DFT results

Calculations on HgAl7Cr7TaSb8O48 in C2 with r2SCAN+U (remark: the magnetic order is undecided) yield a maximum on-site magnetic moment of 1.80 μB, a μ_0M_s of 0.22 T and an energy of the lowest non-ferromagnetic order relative to the ferromagnetic state of 0.0 meV per magnetic atom. Calculations on Mg3ZnSc8Se16 in P-4m2 with r2SCAN+rVV10 yield a shallow-donor binding energy in the hydrogenic effective-mass approximation of 30.6 meV, a donor Bohr radius of 15.8 angstrom and an effective static dielectric constant seen by a point charge of 14.8. With DFT (r2SCAN), we obtain for Ba₂SrBi₆Ta₆O₂₇ (110) in Immm a surface energy of 1.02 J/m2. Calculations on TcN₂ (technetium dinitride) in Pa3̄ with DFT (r2SCAN) yield a ΔE_f of 0.36 eV atom⁻¹. Calculations on Ca₇Zn₁₆GeSb₁₆ in C2/m with HSEsol yield a theoretical energy band gap of 0.56 eV. Calculations on MnCoSb₂ (101̄1) in P3̄m1 with DFT (r2SCAN) yield a WF of 4.19 eV. Calculations on (N₂O)(CF₄)₂(PF₅)₅ in Cm with r2SCAN+rVV10 yield a total magnetic moment per atom of 0.00 μ_B/atom. Calculations on a (001)-oriented surface of YB₃O₆ (yttrium metaborate) in P1̄ with r2SCAN+rVV10 yield a surface energy of 0.20 J/m2. With DFT (r2SCAN), we obtain for Hf₄NbC₄N in Imm2 a calculated density of 11.97 g/cm3, an E_hull (compound itself excluded from the hull) of -3 meV/atom, an E_coh of 7.92 eV atom⁻¹ and a N(E_F) of 0.18 per eV per atom. With the study of a defect in HSE06 (with r2SCAN+rVV10's lattice and size correction), we obtain for interstitial H in PmCd2F7 in P-1 (remark: 4f levels left out) a HSE06 donor level of H_i below the conduction band minimum of 0.14 eV, a defect acceptor ionization energy E_A − E_V calculated with HSE06 of 5.41 eV, a HSE06-calculated depth ΔE of the deepest defect level from the closer of E_c and E_v of 0.14 eV and a formation energy of interstitial H⁺ at the valence band maximum (HSE06, relative to H₂ gas) of -3.22 eV. Calculations on HfCl₂ (hafnium(II) chloride) in P6₃/mmc with HSE06+D3 yield a ΔE_f of -1.79 eV atom⁻¹. With DFT (r2SCAN), we obtain for CsLi₃Pt₈Al₁₆ in R3̄m a B_0 of 91 GPa.